Calculated properties

[MACE-MPA-0 (machine-learned potential)] monoclinic lanthanum aluminum germanide (La₈Al₂Ge) in C2/m, no. 12: average volume per atom = 31.0 Å³ per atom
[OFR2] rhombohedral Y₈GaTe₄S₃ in R3̄m, no. 166, neutral point defect Nᵢ, 32-atom cell, from the pure elements (remark: doubtful: it includes the strain energy of another functional's geometry): defect formation energy = -1.31 eV
[DFT (PBEsol)] monoclinic MnFe₈Pt₂Pd intermetallic in Pm, no. 6, neutral point defect Nᵢ, 24-atom cell (remark: not the ground state): average DOS within approximately ±0.4 eV of the Fermi level = 1.159 states/eV per atom, DOS spin polarization near EF = -18.34 %, total spin magnetic moment of the cell = 46.1 μ_B, maximum site-projected spin moment = 2.659 μ_B
[DFT (PBEsol)] tetragonal barium silver arsenide (BaAg₄As₂) in P4₂/mnm, no. 136, point defect Se_As, 1 in 8: substitution energy = -0.65 eV